First-principles data

- HfZrO4 [P-4m2], +1.6% uniaxial strain along [001]: SevenNet-l3i5 (machine-learned potential) mean atomic volume 11.7 Å3/atom
- B20 CoSi [P213]: PET-MAD-S 1.6 (machine-learned potential) polycrystalline P-wave velocity 7.355 km/s, isotropic aggregate VS 4.176 km/s, θD from the mean sound velocity 631.5 K; vs expt.: Debye temperature 625 K (B20, from elastic constants)
- C₆MoSi₂Ti₃ [C2, No. 5]: MS2 density of states N(E) averaged over approximately EF ± 0.4 eV 0.429 states/eV per atom
- Hf₂N₆Ti₃Zr [Cm, No. 8]: MACE-MPA-0 (machine-learned potential) (remark: without LO-TO splitting) top zone-centre optical mode 609 cm-1
- AuNaTe [Cmcm, No. 63], keeping the AgAuTe lattice: PBEsol wavenumber of the lowest-lying optical phonon at the Brillouin zone centre (negative if imaginary) -39.10 cm-1
- 2H-barium manganese trioxide [P6₃/mmc, No. 194]: LDA (VWN) (remark: not the ground state) net spin moment 0.59 μ_B/atom
- Cd₂HgS₄Zn [P3m1, No. 156]: PBE bulk modulus K 55 GPa
- MoSe₈W₃ [Imm2, No. 44], -1% (001) biaxial strain: PBE+D3(BJ) (remark: doubtful) electron effective mass 0.46 m_e
- AuCuPt₄Sn₂ [Amm2, No. 38]: WC density of states N(E) averaged over approximately EF ± 0.2 eV 0.361 states/eV per atom
- AlGaTe₂, isolated sheet, biaxially strained in plane by -0.8%: MACE-MPA-0 (machine-learned potential) strain energy per atom 1.038 meV/atom, mean in-plane 2D stress (positive = tensile) -0.570 N/m
- CoMnSb [I4̄m2, No. 119]: MACE-MPA-0 (machine-learned potential) (remark: not the ground state) mean atomic volume 16.8 Å3/atom
- Ta₇W [Im3̄m, No. 229], +3% (001) biaxial strain: PBE theoretical density 16.45 g/cm³, mean nearest-neighbour distance 2.878 Å, shortest bond length from Ta to its first coordination sphere 2.878 Å, distance from Ta to its farthest first-shell neighbor 2.878 Å, relative change in the (001) interplanar spacing -3.637 %
- As₃Ba₄ [I4̄3d, No. 220]: SevenNet-0 (machine-learned potential) mean atomic volume 36.7 Å3/atom
- Ga2NP [P-6m2]: rev-vdW-DF2 (remark: doubtful) density of states N(E) averaged over approximately EF ± 0.2 eV 0.074 states/eV per atom
- zirconium(I) bromide (ZrBr) [R3̄m, No. 166], +0.8% (0001) biaxial strain: r2SCAN+rVV10 (remark: doubtful) density of states N(E) averaged over approximately EF ± 0.2 eV 0.160 states/eV per atom
- La₆MgSi [P4/mmm, No. 123]: PET-OMAD-S (machine-learned potential) wavenumber of the lowest-lying optical phonon at the Brillouin zone centre (negative if imaginary) 27.38 cm-1
- AuGaS₃ [Cc, No. 9]: HSE06@PBE calculated band gap 1.01 eV
- Si4GeC3 [P-43m], -1% biaxial strain in the (110) plane: SevenNet-0 (machine-learned potential) strain energy per atom 1.872 meV/atom, mean in-plane stress σ∥ (positive = tensile) -2.362 GPa
- K3NaTe2O6 [P-3]: r2SCAN+D4 harmonic average of the effective mass of holes over crystal directions 2.041 m_e
- AlInSb₂ [R3m, No. 160], pressurized to 2 GPa: PBE unit cell dimension a 4.481 Å, c 21.97 Å, theoretical density 5.025 g/cm³, mean nearest-neighbour distance 2.702 Å, shortest bond length from Al to its first coordination sphere 2.657 Å, distance from Al to its farthest first-shell neighbor 2.710 Å
- Ge₄SSe₂Te [Pm, No. 6]: LDA calculated direct gap Eg,dir 0.787 eV
- EuLiPdSi₂ [P4/nmm, No. 129]: PBE+U formation energy from the elements -0.48 eV per atom
- AuMn₂NiSb₂ [R3m, No. 160], pressurized to 6 GPa: PET-OMat-S (machine-learned potential) mean atomic volume 18.5 Å3/atom
- CHf₄N₂ [I4̄m2, No. 119], -0.8% (100) biaxial strain: PBEsol density of states N(E) averaged over approximately EF ± 0.2 eV 0.548 states/eV per atom, strain energy per atom 2.048 meV/atom, mean in-plane stress σ∥ (positive = tensile) -3.224 GPa